First-principles data

Crystal & Case & Method & Remark & Result \\
\hline
bare α-Al2O3(1-102) & ordered monolayer of the sulfonic acid C8H18O3S (R-SO3H → RSO3* + H*, R = octyl, H* on a surface anion) & rev-vdW-DF2 & this kind of calculation missed its lab check & packing density with the lowest energy per molecule (out of 2.74 and 4.11) 4.11 molecules/nm² \\
pristine (110) surface of rutile SnO2 & ordered monolayer of the phosphonic acid C11H23O3P (R-PO(OH)2 → RPO3H* + H*, R = undec-10-enyl, H* on a surface anion) & rev-vdW-DF2 & this kind of calculation missed its lab check; sensitive to the slab's thickness; at one density or more, not every molecule is bonded to the surface; at one density or more, protons moved, so the layer isn't quite the equation's product; at one density or more, a proton has passed between the heads, so the equation gives their average form & packing density with the lowest energy per molecule (out of 2.33, 3.11 and 4.66) 2.33 molecules/nm² \\
bare W(110) surface & ordered monolayer of the thiol C18H38S (R-SH → RS* + ½ H2, R = octadecyl) & rev-vdW-DF2 & this kind of calculation missed its lab check & packing density with the lowest energy per molecule (out of 3.54, 4.04 and 4.72) 3.54 molecules/nm² \\
bare Cu(110) surface & ordered monolayer of the carboxylic acid C7H6O2 (R-COOH → RCOO* + ½ H2, R = phenyl) & optB88-vdW on rev-vdW-DF2 geometries & this kind of calculation missed its lab check & packing density with the lowest energy per molecule (out of 3.19, 3.72 and 4.46) 4.46 molecules/nm² \\
bare tetragonal SrTiO3(001), SrO-ended & ordered monolayer of the carboxylic acid C9H18O2 (R-COOH → RCOO* + H*, R = octyl, H* on a surface anion) & BEEF-vdW on rev-vdW-DF2 geometries & this kind of calculation missed its lab check & packing density with the lowest energy per molecule (out of 3.3 and 4.95) 3.30 molecules/nm² \\
bare Rh(111) surface & ordered monolayer of the amine C6H7N (R-NH2 → RNH2*, R = phenyl) & rev-vdW-DF2 & this kind of calculation missed its lab check; at one density or more, not every molecule is bonded to the surface & packing density with the lowest energy per molecule (out of 3.22, 4.02 and 4.6) 3.22 molecules/nm² \\
bare Au(111) surface & ordered monolayer of the carboxylic acid C7H6O2 (R-COOH → RCOO* + ½ H2, R = phenyl) & rev-vdW-DF2 & this kind of calculation missed its lab check; without the herringbone reconstruction & packing density with the lowest energy per molecule (out of 3.43, 3.92 and 4.58) 4.58 molecules/nm² \\
bare rutile TiO2(110) & ordered monolayer of the carboxylic acid C13H23F3O2 (R-COOH → RCOO* + H*, R = 12,12,12-trifluorododecyl, H* on a surface anion) & optB88-vdW on rev-vdW-DF2 geometries & this kind of calculation missed its lab check; sensitive to the slab's thickness; at one density or more, not every molecule is bonded to the surface; at one density or more, protons moved, so the layer isn't quite the equation's product & packing density with the lowest energy per molecule (out of 2.61, 3.49 and 3.92) 2.61 molecules/nm² \\
unmodified RuAl (110) surface & ordered monolayer of the amine C4H11N (R-NH2 → RNH2*, R = butyl) & BEEF-vdW on rev-vdW-DF2 geometries & this kind of calculation missed its lab check; r2SCAN+rVV10's magnetism here may be an artefact & packing density with the lowest energy per molecule (out of 3.19, 3.99 and 5.32) 3.19 molecules/nm² \\
unmodified MgO (100) surface & ordered monolayer of the amine C6H7N (R-NH2 → RNH2*, R = phenyl) & BEEF-vdW on rev-vdW-DF2 geometries & this kind of calculation missed its lab check; at one density or more, not every molecule is bonded to the surface & packing density with the lowest energy per molecule (out of 3.25, 3.79 and 4.55) 3.25 molecules/nm² \\
bare monoclinic HfO2(001) & ordered monolayer of the carboxylic acid C12H24O3 (R-COOH → RCOO* + H*, R = 11-hydroxyundecyl, H* on a surface anion) & BEEF-vdW on rev-vdW-DF2 geometries & this kind of calculation missed its lab check; at one density or more, includes a rearrangement of the surface & packing density with the lowest energy per molecule (out of 2.53 and 3.79) 2.53 molecules/nm² \\
bare Ta(110) surface & ordered monolayer of the phosphonic acid C8H19O3P (R-PO(OH)2 → RPO3* + H2, R = octyl) & BEEF-vdW on rev-vdW-DF2 geometries & this kind of calculation missed its lab check & packing density with the lowest energy per molecule (out of 3.72, 4.35 and 5.21) 3.72 molecules/nm² \\
bare Ru(10-10) surface & ordered monolayer of the phosphonic acid C8H19O3P (R-PO(OH)2 → RPO3H* + ½ H2, R = octyl) & r2SCAN+rVV10 on rev-vdW-DF2 geometries & this kind of calculation missed its lab check & packing density with the lowest energy per molecule (out of 3.49 and 4.36) 4.36 molecules/nm² \\
bare Nb(110) surface & ordered monolayer of the phosphonic acid C12H27O3P (R-PO(OH)2 → RPO3H* + ½ H2, R = dodecyl) & rev-vdW-DF2 & this kind of calculation missed its lab check & packing density with the lowest energy per molecule (out of 3.72, 4.34 and 5.21) 3.72 molecules/nm² \\